First-principles data

r²SCAN predicts that monoclinic molybdenum dioxide in No. 14 has a lowest plasma frequency of any direction of 1.80 eV, a highest plasma frequency of any direction of 2.80 eV, a root-mean-square Fermi velocity of 4.01 10⁵ m/s, a resistivity times mean free path of 33.4 10⁻¹⁶ Ω m², a resistivity times mean free path, along the best axis of 25.3 10⁻¹⁶ Ω m² and a resistivity times mean free path, along the worst axis of 58.1 10⁻¹⁶ Ω m².

r²SCAN predicts that RhYGe in No. 62 has a lowest plasma frequency of any direction of 2.58 eV, a highest plasma frequency of any direction of 3.50 eV, a root-mean-square Fermi velocity of 4.14 10⁵ m/s, a resistivity times mean free path of 22.9 10⁻¹⁶ Ω m², a resistivity times mean free path, along the best axis of 16.8 10⁻¹⁶ Ω m² and a resistivity times mean free path, along the worst axis of 29.3 10⁻¹⁶ Ω m².

r²SCAN+rVV10 gives Ta5WTe2 in P4mm a lowest plasma frequency of any direction of 1.06 eV, a highest plasma frequency of any direction of 3.13 eV, a root-mean-square Fermi velocity of 3.30 10⁵ m/s, a resistivity times mean free path of 27.3 10⁻¹⁶ Ω m², a resistivity times mean free path, along the best axis of 19.6 10⁻¹⁶ Ω m² and a resistivity times mean free path, along the worst axis of 127.8 10⁻¹⁶ Ω m².

r²SCAN gives Pd2TlTe3 in No. 164 a lowest plasma frequency of any direction of 0.94 eV, a highest plasma frequency of any direction of 1.00 eV, a root-mean-square Fermi velocity of 4.06 10⁵ m/s, a resistivity times mean free path of 224.0 10⁻¹⁶ Ω m², a resistivity times mean free path, along the best axis of 196.4 10⁻¹⁶ Ω m² and a resistivity times mean free path, along the worst axis of 240.9 10⁻¹⁶ Ω m².

r²SCAN gives VFe4Al8 in I4/mmm a lowest plasma frequency of any direction of 3.38 eV, a highest plasma frequency of any direction of 3.51 eV, a root-mean-square Fermi velocity of 4.15 10⁵ m/s, a resistivity times mean free path of 20.1 10⁻¹⁶ Ω m², a resistivity times mean free path, along the best axis of 18.1 10⁻¹⁶ Ω m² and a resistivity times mean free path, along the worst axis of 21.2 10⁻¹⁶ Ω m².

r²SCAN predicts that NbIn7S2 in P-6m2 has a lowest plasma frequency of any direction of 2.90 eV, a highest plasma frequency of any direction of 6.99 eV, a root-mean-square Fermi velocity of 10.01 10⁵ m/s, a resistivity times mean free path of 15.9 10⁻¹⁶ Ω m², a resistivity times mean free path, along the best axis of 11.6 10⁻¹⁶ Ω m² and a resistivity times mean free path, along the worst axis of 64.5 10⁻¹⁶ Ω m².

r²SCAN gives iron cobaltite in No. 166 a lowest plasma frequency of any direction of 0.57 eV, a highest plasma frequency of any direction of 0.94 eV, a root-mean-square Fermi velocity of 0.69 10⁵ m/s, a resistivity times mean free path of 53.4 10⁻¹⁶ Ω m², a resistivity times mean free path, along the best axis of 41.2 10⁻¹⁶ Ω m² and a resistivity times mean free path, along the worst axis of 130.5 10⁻¹⁶ Ω m².

r²SCAN predicts that MgPd2Ga in Fm-3m has a lowest plasma frequency of any direction of 7.80 eV, a highest plasma frequency of any direction of 7.80 eV, a root-mean-square Fermi velocity of 9.73 10⁵ m/s, a resistivity times mean free path of 8.0 10⁻¹⁶ Ω m², a resistivity times mean free path, along the best axis of 8.0 10⁻¹⁶ Ω m² and a resistivity times mean free path, along the worst axis of 8.0 10⁻¹⁶ Ω m².

PBE predicts that Ti3ScS6 in No. 1 has a lowest plasma frequency of any direction of 0.88 eV, a highest plasma frequency of any direction of 2.79 eV, a root-mean-square Fermi velocity of 2.50 10⁵ m/s, a resistivity times mean free path of 24.2 10⁻¹⁶ Ω m², a resistivity times mean free path, along the best axis of 16.6 10⁻¹⁶ Ω m² and a resistivity times mean free path, along the worst axis of 160.8 10⁻¹⁶ Ω m².

r²SCAN predicts that RuTiAs in No. 62 has a lowest plasma frequency of any direction of 2.25 eV, a highest plasma frequency of any direction of 3.06 eV, a root-mean-square Fermi velocity of 2.25 10⁵ m/s, a resistivity times mean free path of 17.5 10⁻¹⁶ Ω m², a resistivity times mean free path, along the best axis of 13.3 10⁻¹⁶ Ω m² and a resistivity times mean free path, along the worst axis of 21.2 10⁻¹⁶ Ω m².

r²SCAN gives Ba4Cu2S3 in P-3m1 a lowest plasma frequency of any direction of 0.12 eV, a highest plasma frequency of any direction of 1.14 eV, a root-mean-square Fermi velocity of 2.13 10⁵ m/s, a resistivity times mean free path of 136.1 10⁻¹⁶ Ω m², a resistivity times mean free path, along the best axis of 92.0 10⁻¹⁶ Ω m² and a spin polarisation of the current, negative for the minority spin of 0.0 %.

r²SCAN gives ThIr3Si2 in P6/mmm a lowest plasma frequency of any direction of 3.08 eV, a highest plasma frequency of any direction of 9.24 eV, a root-mean-square Fermi velocity of 9.29 10⁵ m/s, a resistivity times mean free path of 14.0 10⁻¹⁶ Ω m², a resistivity times mean free path, along the best axis of 6.1 10⁻¹⁶ Ω m² and a resistivity times mean free path, along the worst axis of 40.1 10⁻¹⁶ Ω m².

r²SCAN predicts that BeFe3Zr2 in No. 194 has a lowest plasma frequency of any direction of 1.59 eV, a highest plasma frequency of any direction of 1.63 eV, a root-mean-square Fermi velocity of 2.80 10⁵ m/s, a resistivity times mean free path of 57.5 10⁻¹⁶ Ω m², a resistivity times mean free path, along the best axis of 53.3 10⁻¹⁶ Ω m² and a resistivity times mean free path, along the worst axis of 59.8 10⁻¹⁶ Ω m².

r²SCAN predicts that Pt3Te2Se4 in No. 12 has a lowest plasma frequency of any direction of 2.60 eV, a highest plasma frequency of any direction of 2.93 eV, a root-mean-square Fermi velocity of 4.39 10⁵ m/s, a resistivity times mean free path of 30.1 10⁻¹⁶ Ω m², a resistivity times mean free path, along the best axis of 28.8 10⁻¹⁶ Ω m² and a resistivity times mean free path, along the worst axis of 31.9 10⁻¹⁶ Ω m².

r²SCAN predicts that CoNi in R-3m has a lowest plasma frequency of any direction of 6.76 eV, a highest plasma frequency of any direction of 7.89 eV, a root-mean-square Fermi velocity of 4.80 10⁵ m/s, a resistivity times mean free path of 5.1 10⁻¹⁶ Ω m², a resistivity times mean free path, along the best axis of 4.4 10⁻¹⁶ Ω m² and a resistivity times mean free path, along the worst axis of 7.4 10⁻¹⁶ Ω m².

r²SCAN gives PtYSi in No. 62 a lowest plasma frequency of any direction of 3.32 eV, a highest plasma frequency of any direction of 5.06 eV, a root-mean-square Fermi velocity of 5.36 10⁵ m/s, a resistivity times mean free path of 17.1 10⁻¹⁶ Ω m², a resistivity times mean free path, along the best axis of 10.7 10⁻¹⁶ Ω m² and a resistivity times mean free path, along the worst axis of 24.9 10⁻¹⁶ Ω m².

r²SCAN+rVV10 gives Au4Tl3Te3 in No. 2 a lowest plasma frequency of any direction of 2.63 eV, a highest plasma frequency of any direction of 3.25 eV, a root-mean-square Fermi velocity of 6.74 10⁵ m/s, a resistivity times mean free path of 42.1 10⁻¹⁶ Ω m², a resistivity times mean free path, along the best axis of 34.6 10⁻¹⁶ Ω m² and a resistivity times mean free path, along the worst axis of 47.8 10⁻¹⁶ Ω m².

r²SCAN+rVV10 predicts that TaBS in No. 164 has a lowest plasma frequency of any direction of 0.64 eV, a highest plasma frequency of any direction of 3.62 eV, a root-mean-square Fermi velocity of 5.41 10⁵ m/s, a resistivity times mean free path of 35.6 10⁻¹⁶ Ω m², a resistivity times mean free path, along the best axis of 24.1 10⁻¹⁶ Ω m² and a resistivity times mean free path, along the worst axis of 918.7 10⁻¹⁶ Ω m².